{"formula": "wurtzite SiC", "case": "(10-10) surface, 10.7 Å film with H-terminated surfaces", "xc": "LDA", "VBM depth below vacuum [eV]": 5.12}